MoPO5 in C2/c, no. 15, under 8 GPa / HSE / largest atomic spin magnetic moment: 0.872 μ_B
CsInVCl6 in P312, no. 149, parallel spins / DFT-LDA / largest atomic spin magnetic moment: 2.564 μ_B